DFT (PBEsol) predicts that Sr2HfTiO6 (space group Amm2) has an a-axis length of 7.920 Å, a unit cell dimension b of 5.695 Å, a lattice parameter c of 5.738 Å, a volumetric mass density of 6.385 g cm⁻³, a mean nearest-neighbour distance of 2.072 Å and a shortest Ti nearest-neighbour distance of 1.862 Å. DFT (PBE) gives MnFeNi6 (space group P4/mmm) (+2% biaxial strain in the (001) plane) an a-axis length of 3.630 Å, a lattice parameter c of 6.947 Å, a volumetric mass density of 8.396 g cm⁻³, a mean nearest-neighbour distance of 2.501 Å, a shortest Ni nearest-neighbour distance of 2.490 Å and a largest Ni–ligand distance in the first coordination shell of 2.567 Å. PBE+D3(BJ) predicts that GaBNP (space group P-6m2) (biaxially strained by +0.5% in the (0001) plane) has an a-axis length of 3.217 Å, a lattice parameter c of 6.947 Å, a volumetric mass density of 3.348 g cm⁻³, a mean nearest-neighbour distance of 1.857 Å, a shortest B nearest-neighbour distance of 1.857 Å and a largest B–ligand distance in the first coordination shell of 1.857 Å. DFT (PBEsol) predicts that SnSi3CGe3 (space group Cm) (+1.5% biaxial strain in the (010) plane) has an a-axis length of 12.74 Å, a unit cell dimension b of 3.733 Å, a lattice parameter c of 6.750 Å, a volumetric mass density of 4.543 g cm⁻³, a mean nearest-neighbour distance of 2.209 Å and a shortest Si nearest-neighbour distance of 1.922 Å.